Computed values

r2SCAN gives Al at the [0001] Σ13 (31-40) symmetric tilt grain boundary in hcp Ru (energetically preferred site, 0.83 nm² of boundary area per solute atom) a shortest Al-Ru distance from the solute of 2.41 Å, a Bader charge on the Al solute atom of 2.06 e and a volume of the Voronoi polyhedron around the Al solute of 13.8 Å³.